Computed values

| crystal | symmetry | method | result |
|---|---|---|---|
| zinc oxysulfate | Cmcm | r2SCAN | field gradient Vzz (S) -0.23 ×10²¹ V/m²; field gradient's asymmetry (S) 0.55; quadrupole coupling size (S) 0.390 MHz; highest NQR line (S) 0.205 MHz |
| ZnSn2O2(PO4)2 | Fdd2 | r2SCAN | field gradient Vzz (P) 2.45 ×10²¹ V/m²; field gradient's asymmetry (P) 0.63 |